With DFT-HSE06, we obtain for ClInS2Zn (space group No. 81) a theoretical smallest direct band-gap energy Eg,dir of 2.77 eV, a theoretical band gap including spin-orbit coupling of 2.74 eV, a ρ_calc of 3.66 g/cc and a ΔE vs. competing phases of 20 meV/atom.
Calculations on Mg15S12Se2Te (space group No. 44) with DFT-r2SCAN yield a shear modulus of elasticity of 53 GPa and an elastic modulus of 128 GPa.
Calculations on scandium pyrogermanate (space group No. 227) with DFT-r2SCAN yield an E_f of -2.77 eV atom⁻¹.
With DFT-r2SCAN, we obtain for AlPd5Te (space group No. 123) a volume per atom of 16.7 Å³ per atom.